r2SCAN with HSE06 band edges predicts that a native oxygen interstitial in orthorhombic KCa₄(BO₃)₃ in Ama2 (in the growth that favours it most) (remark: further charges may be stable) has a midgap formation energy of 0.67 eV. r2SCAN gives the (001) surface of Au4In in C2/m (ending in half a plane of In over Au) an outward relaxation of surface In atoms relative to the slab center of -0.20 Å. r2SCAN+rVV10 with HSE06 band edges predicts that lithium replacing magnesium in orthorhombic ordered Mg₀.₇₅Hg₀.₂₅Se in Pmn2₁ (site 4b at 0.25 0.33 0.5) (remark: further charges may be stable) has a zero-phonon energy for electron capture at a centre of charge 0 of 1.98 eV, a lattice reorganization energy λ (e⁻ capture, initial q = 0) of 0.59 eV, a mean phonon energy ħω for electron capture at q = 0 of 25 meV, a lower-bound Huang-Rhys factor for capture of an electron by the defect with charge 0 of 24.0, a classical barrier for electron capture by multiphonon emission at a center of charge 0 of 0.80 eV and an emission peak energy for radiative electron capture in charge state 0 of 1.38 eV. HSE06 gives a complex of silicon replacing hafnium and aluminum replacing hafnium in monoclinic HfO₂ (remark: some electrons of Al_Hf–Si_Hf(-3) may be the host's own) a net spin moment at charge -3 of 0 μB.